DFT results

Formula & Case & Functional & Remark & Result \\
\hline
Ge(111), with one H on each top Ge atom & etch step (*Ge)GeCl3 + H2O(g) → *GeH + GeCl3(OH)(g) (H2O breaking the last Ge-Ge back bond), 1.25 nm² cell & transition-state theory on HSE06-D3(BJ)//r²SCAN+rVV10 & r2SCAN+rVV10 missed its lab check on barriers & log10(r/s⁻¹) for barrier crossing per vacant site from the gas at 1 Torr and 25 °C -34.3; log10(r/s⁻¹) for barrier crossing per vacant site from the gas at 1 Torr and 250 °C -18.6; log10(r/s⁻¹) for barrier crossing per vacant site from the gas at 1 Torr and 600 °C -10.1; log base 10 of the per-second reaction rate constant of the adsorbed species at 25 °C -28.8; log base 10 of the per-second reaction rate constant of the adsorbed species at 250 °C -11.8 \\
α-cristobalite SiO$_2$(101) surface with 4.9 single silanol groups/nm² & reaction O-BEt2* + NH3 → O-BEt(NH2)* + C2H6 (co-reactant's ligand exchange; following O-H* + BEt3 → O-BEt2* + C2H6; the grafted B is bonded to one O of the surface), calculated in a cell of 1.63 square nanometers & transition-state theory on RPBE//r²SCAN+rVV10 & r2SCAN+rVV10 missed its lab check on barriers & log10(r/s⁻¹) per free site from the gas at 1 Torr and 100 °C -14.7; log10(r/s⁻¹) per free site from the gas at 1 Torr and 200 °C -11.4; log10(r/s⁻¹) per free site from the gas at 1 Torr and 300 °C -9.2; log10(r/s⁻¹) per free site from the gas at 1 Torr and 400 °C -7.6; base-10 log of the elementary-step rate constant, in s⁻¹, from the adsorbed initial state at 100 °C -7.3; base-10 log of the elementary-step rate constant, in s⁻¹, from the adsorbed initial state at 200 °C -3.2 \\